First-principles data

At the r²SCAN level, Sc-site Ti (Ti_{Sc}) in In₂N₄ScY (P2/m, #10) (1 in 4) (remark: doubtful) shows a net spin moment of the cell of 1 μB and a largest spin moment on one atom of 0.738 μB.
At the r²SCAN level, In-site vanadium (4-fold site) in InTe-I (1 in 16) shows a net spin moment of the cell of 2 μB and a largest spin moment on one atom of 2.128 μB.
According to PBEsol, a neutral missing I atom (v_{I}) in Ca₂IN (P6₃/mmc, #194) (32-atom cell) (remark: doubtful: the moment doesn't fit the electron count, so bands are partly filled on this k-mesh) has a net spin moment of the cell of 0.778 μB and a largest spin moment on one atom of 0.015 μB.
At the PBEsol level, a neutral Zn antisite on the Ti site (Zn_{Ti}) in F₆TiZn (Fm-3m, #225) (32-atom cell) (remark: doubtful: two programs disagree under PBEsol) shows a net spin moment of the cell of 2 μB and a largest spin moment on one atom of 0.255 μB.
According to PBEsol, Ga-site Hg (Hg_{Ga}) (6-fold site) in α-Ga₄GeO₈ (1 in 8) (remark: doubtful) has a net spin moment of the cell of 0.500 μB and a largest spin moment on one atom of 0.127 μB.
At the PBEsol level, P-site Se (Se_{P}) (next to 1 Al and 3 Ga) in AlGa₄P₂Sb₃ (Cm, #8) (1 in 6) (remark: doubtful) shows a net spin moment of the cell of 0.374 μB and a largest spin moment on one atom of 0.029 μB.
At the PBEsol level, P substituting for O (site 6 of 6) in Sr4Hf3ZrO12 (P-1) (1 in 24) shows a net spin moment of the cell of 1 μB and a largest spin moment on one atom of 0.437 μB.
According to r²SCAN, Ag-site Co (Co_{Ag}) in AgAlS₂ (P3m1, #156) (11.1% Co) has a net spin moment of the cell of 2 μB and a largest spin moment on one atom of 1.844 μB.
According to PBEsol, Pb substituting for Ga in hexagonal YGaO3 (P63cm) (1 in 6) (remark: doubtful: the moment doesn't fit the electron count, so bands are partly filled on this k-mesh) has a net spin moment of the cell of 0.875 μB and a largest spin moment on one atom of 0.167 μB.
According to r2SCAN+D3(BJ)-ATM, S-site Sb (Sb_{S}) (site 2 of 10) in AgInS₅Zn₃ (P1, #1) (1 in 20) has a net spin moment of the cell of 1 μB and a largest spin moment on one atom of 0.269 μB.
At the mBJ level, Si-site Mn (Mn_{Si}) in chalcopyrite As₂CdSi (25% Mn) shows a net spin moment of the cell of 3 μB and a largest spin moment on one atom of 3.401 μB.
According to PBEsol, a neutral H vacancy (site 2 of 3) in RbCaH6N3 (C2/c) (44-atom cell) has a net spin moment of the cell of 1 μB.